Computed values

Formula; Symmetry; Functional; Energy of formation [eV/atom]
PdTa2S4Se2; Cm; PBE+D3(BJ); -0.9
Co6Ni2SiGe3; Pm; MACE-MPA-0 (machine-learned potential); -0.3